First-principles data

- monoclinic HfO2 in P21/c, N substituting for O complexed with a vacancy on the O sublattice (NO–VO), in the energetically most favorable arrangement on its migration route: DFT (PBEsol) (remark: a rival form or path lies close; not checked against measurements) relaxation volume for q = -1, EF at the VBM 1.7 Å³, V_rel (q = -1, EF = CBM) 0.2 Å³
- one Re atom on free-standing monolayer h-BN with a single B vacancy whose 3 rim atoms are replaced by O: HSE06+rVV10 on r2SCAN+rVV10 geometries (remark: the same calculation in r2SCAN+rVV10 missed its lab check) most favourable site energy, adatom on the perfect sheet taken as zero 0.10 eV
- α-cristobalite SiO2(101) at a surface fluorine coverage of 4.9 nm⁻², surface Si atom (bonded to F and 3 O, and to N of the adsorbate; 1.2 Å below the adsorbate-free surface's top heavy atom) beside intact adsorbed pyridine, surface coverage 0.61 nm⁻²: HSE06 ΔSCF on r2SCAN+rVV10 geometries (remark: its lab check passed, but had no case like this) Si 2p3/2 BE (vs. E_vac of the adsorbate-free surface, one-point calibration to experiment) 109.76 eV, XPS chemical shift of Si 2p3/2 from the substrate component -0.09 eV
- single Cu adatom on Ru(0001) with Mo in a quarter of its top layer: r2SCAN+rVV10 (remark: this method missed its lab check on metal adatoms; the added element's arrangement is assumed) energy change on adsorbing an isolated atom on the surface (negative if bound) -3.758 eV
- 6-atom Al nanocluster on adsorbate-free beta-Si3N4(0001), no reaction with the surface: HSE06+D3(BJ)//r2SCAN+rVV10 (remark: the same calculation in r2SCAN+rVV10 missed its lab check; the surface is metastable, as it has a lower form; the flat form isn't level) energy of the heaped or upright form less the flat-lying form 0.71 eV
- amorphous InGaZnO4 containing an O_i defect, at a site where it rests at charge 0 as a peroxide ion, with O bonded to Ga at 2.05 Å, and O bonded to In at 2.15 Å, In at 2.21 Å, In at 2.65 Å, Fermi level at the conduction band minimum, against ½O2: HISS (remark: a learned potential made the glass; not checked against measurements, and a related check on crystals missed; one site in one model) formation energy of the defect in the 0 charge state 1.05 eV, formation energy of the defect in the -2 charge state -1.38 eV
- aqueous Ga–As oxidation reaction between Br2 and the GaCl2(H2O)–AsH2 molecular cluster model of GaAs, 3 more waters included explicitly, 1 mol dm⁻³ etchant, oxidation proceeds stepwise: LC-ωPBE-D3(BJ)/SMD//B3LYP-D4 (remark: this method missed its lab check; in ωB97M-V/SMD it lies below a neighboring minimum, so is no barrier from that side; includes the metal's uptake of water; the metal may hold too few waters) Gibbs free energy of TS5 (H transfer) relative to the separated reactants at 25 °C -142.3 kJ mol⁻¹
- In-doped layered hexagonal AlN (16.7% of cation sites, layers held flat), epitaxially strained to the (0001) plane of the wurtzite phase at +1% biaxial strain, single Al40In8N48 SQS: DFT (PBEsol) (remark: the same calculation in HSE06 missed its lab check) calculated E_gap (counting any defect levels) 2.31 eV
- freestanding (010)-oriented monoclinic Hf0.5Zr0.5O2 (P21/c) thin film with a thickness of 6 cation layers, bare, with alternating planes of hafnium and zirconium: r2SCAN+rVV10 (remark: not checked against measurements) average surface M–O_2c bond length 1.98 angstrom, mean net Bader charge of surface O coordinated to 2 metal atoms -1.24 e, average surface M–O_4c bond length 2.23 angstrom, mean net Bader charge of surface O coordinated to 4 metal atoms -1.37 e
- gas-phase reaction Sb(OtBu)3 + H2O → Sb(OH)(OtBu)2 + tBuOH: r2SCAN-D4//PBE0-D3(BJ) (remark: not checked against measurements) enthalpy of reaction at 298 K -0.3 kJ mol⁻¹
- a 2-atom Ir cluster on Ir(111), lowest form found, unreacted with the surface: r2SCAN+rVV10 (remark: this method missed its lab check) energy released per atom when isolated adatoms aggregate into the cluster (positive if exothermic) 0.38 eV, energy required to detach a single atom from the cluster onto the bare surface as an isolated adatom 0.76 eV, excess energy per atom relative to the bulk metal 1.78 eV, cluster binding energy per atom with respect to atoms in vacuum (> 0 if bound) 5.80 eV
- bare W(110), MoCl5 adsorbed on a full inhibitor layer of (dimethylamino)trimethylsilane (bound by SiMe3(NMe2) → SiC5H14N* + ½ H2; 2.0 per nm²), 1.48 nm² cell: r2SCAN+rVV10 (remark: the inhibitors move aside, over an unknown barrier) closest approach of the molecule's Cl to any surface W atom 2.46 angstrom, closest approach of the molecule's Mo to any surface W atom 2.65 angstrom, Mo height of the precursor above the pristine layer's top heavy atom -2.6 angstrom, Bader charge of the adsorbate -2.02 e
- GaAl7N8 in Cm, Ni on Al's site, an ordered alloy, on the 2a site with 4 N neighbours at a mean 1.90 Å: DD-RSH-CAM (remark: this method missed its lab check) upper limit of the stable charge-state range 1 e, lowest stable charge state q -1 e
- Gd-doped layered hexagonal Al0.75Sc0.25N (2.08% of cation sites, layers held flat), zero external stress, random alloy modelled by one Al35Sc12GdN48 SQS: HSE06 on r2SCAN+rVV10 geometries (remark: not checked against measurements; 4f levels left out) highest occupied level relative to that of the wurtzite phase, aligned at the anions 1.34 eV, shift of the conduction band minimum from its wurtzite-phase value, referenced to the anions -0.43 eV
- Si vacancy near the interface of SiO2 on Si(001) under 1.5% biaxial compression, 7.7 Å on the Si side of interface 1, site bonded to 4 Si atoms: HSE06 hybrid DFT (remark: one site in one model) net spin polarization N↑ − N↓ in charge state 0 0.00 Bohr magnetons, nearest Si–Si spacing across the vacancy for q = 0 2.68 angstrom
- reactant complex of the gas-phase protolysis Ir(EtCp)(cod) + HI → Ir(cod)I + EtCpH, singlet; EtCpH: 1-ethylcyclopentadiene, cod: 1,5-cyclooctadiene: PBE0-D3(BJ)//ωB97X-D3(BJ) (remark: not checked against measurements) 298 K enthalpy referenced to the isolated reactants -31.6 kJ mol⁻¹
- gaseous AlCl(NH3), name: amminechloroaluminium: ωB97X-D3(BJ) Al–Cl interatomic distance 2.209 angstrom, Al–N interatomic distance 2.244 angstrom, θ_Cl-Al-N 84 °
- dissociative electron ionisation of an isolated PdCl2 molecule giving neutral PdCl, Cl⁺ and 2 outgoing electrons: PBE0-D3(BJ)//ωB97X-D3(BJ) (remark: not checked against measurements) thermodynamic threshold energy at 0 K 15.34 eV
- gas-phase formation of Sc(SiCl3)Cl2 and HCl from ScCl3 and SiHCl3 by silylation: collision-limit rate theory on r2SCAN-D4//ωB97X-D3(BJ) (remark: not checked against measurements; no saddle was found, and the real rate may be far lower; a second search found a slower path, over a saddle) upper-bound log₁₀[k∞(100 °C)/(cm³ molec⁻¹ s⁻¹)] -30.7, upper-bound log₁₀[k∞(200 °C)/(cm³ molec⁻¹ s⁻¹)] -26.3, upper-bound log₁₀[k∞(300 °C)/(cm³ molec⁻¹ s⁻¹)] -23.5, upper-bound log₁₀[k∞(400 °C)/(cm³ molec⁻¹ s⁻¹)] -21.4
- bare Cu(111) surface, surface Cu atom (bonded to 9 Cu, and to S of the adsorbate; level with the adsorbate-free surface's top heavy atom; one of 2 alike) beside reacted SOCl2 (split into OS (on Cu) and 2 × Cl (on Cu)), surface coverage 1.14 nm⁻²: r2SCAN on r2SCAN+rVV10 geometries (remark: other products may be lower) net Bader charge of the copper atom in the ground state 0.10 e, final-state Bader charge of Cu, including the core-hole charge 0.59 e, highest minus lowest initial-state Cu 2p3/2 core-level shift (CLS) among like atoms 0.07 eV
- gas-phase reaction Li(NEt2) → LiH + EtN=CHMe: CCSD(T)//PBE0-D3(BJ) (remark: not checked against measurements; the saddle lies below the separated products) single-step barrier height in enthalpy at 298 K 90.4 kJ mol⁻¹
- LiMo6S8 in R-3, r2SCAN-optimized geometry: DFT (PBEsol) mean Fermi velocity vF 2.17 ×10⁵ m/s
- gaseous InH2(NMe2), name: (dimethylamido)dihydridoindium: binary-encounter-Bethe (BEB) theory on Hartree-Fock orbitals with an ωB97M-V threshold (remark: not checked against measurements) Maxwellian-averaged ionization rate coefficient at an electron temperature of 2 eV 5.7e-16 m³/s, Maxwellian-averaged ionization rate coefficient at an electron temperature of 3 eV 3.5e-15 m³/s, Maxwellian-averaged ionization rate coefficient at an electron temperature of 5 eV 1.9e-14 m³/s, Maxwellian-averaged ionization rate coefficient at an electron temperature of 10 eV 9.2e-14 m³/s
- the gas-phase dissociative ionization e⁻ + In(SiMe3)Cl2 → InCl2 + SiMe3⁺ + 2 e⁻: B2GP-PLYP-D3(BJ)//ωB97X-D3(BJ) (remark: not checked against measurements) thermodynamic threshold energy at 0 K 9.05 eV